Ca2RuTcO6 (space group P21/c) / r2SCAN / spin polarisation of a current along its best direction 0.0 % / largest altermagnetic splitting 0.00 eV / mean altermagnetic splitting 0.000 eV / lead of the best altermagnetic order over the best other -19.4 meV per magnetic atom
tetragonal WOCl2 (tungsten(IV) oxydichloride) (space group P42/mcm) / r2SCAN+U+rVV10 / spin polarisation of a current along its best direction 0.0 % / largest altermagnetic splitting 0.00 eV / mean altermagnetic splitting 0.000 eV / lead of the best altermagnetic order over the best other 0.0 meV per magnetic atom
rhombohedral Ba2ScWO6 (space group R-3m) / r2SCAN+U / spin polarisation of a current along its best direction 0.0 % / largest altermagnetic splitting 0.00 eV / mean altermagnetic splitting 0.000 eV
NaBeFeO3 (space group Cc) / r2SCAN+U / spin polarisation of a current along its best direction 0.0 % / largest altermagnetic splitting 0.00 eV / mean altermagnetic splitting 0.000 eV / lead of the best altermagnetic order over the best other -2.4 meV per magnetic atom
orthorhombic CaOsO3 (space group Pnma) / r2SCAN / spin polarisation of a current along its best direction 0.0 % / largest altermagnetic splitting 0.00 eV / mean altermagnetic splitting 0.000 eV / lead of the best altermagnetic order over the best other -2.0 meV per magnetic atom
orthorhombic CeMn2Ni3 (space group Cmmm) / r2SCAN / spin polarisation of a current along its best direction 0.0 % / largest altermagnetic splitting 0.00 eV / mean altermagnetic splitting 0.000 eV
trigonal BaRu2O6 (space group P-31m) / r2SCAN / spin polarisation of a current along its best direction 0.0 % / largest altermagnetic splitting 0.00 eV / mean altermagnetic splitting 0.000 eV
tetragonal MnO (manganous oxide) (space group P42/mnm) / r2SCAN+U / spin polarisation of a current along its best direction 0.0 % / largest altermagnetic splitting 0.00 eV / mean altermagnetic splitting 0.000 eV / lead of the best altermagnetic order over the best other -3.7 meV per magnetic atom